Compound, Symmetry, Case, Functional, Remark, A_iso(⁶³Cu) [MHz]
monoclinic hafnium oxide, P21/c, "Cu-C pair (Cu(i)–C(O)), charge 0, spin 1/2, on the O site with 4 Hf at a mean 2.20 Å, about C1 symmetry, nucleus: Cu with 1 C at 1.87 Å, 2 O at 1.91 to 1.98 Å and 3 Hf at 2.59 to 2.72 Å, part of the defect, 1.87 Å from the atom with the most spin", r2SCAN on HSE06 geometries, "transition-metal guests' couplings missed their lab check; much of the isotropic part may be the PAW potential's error; the orbital term is left out, and may be large", -119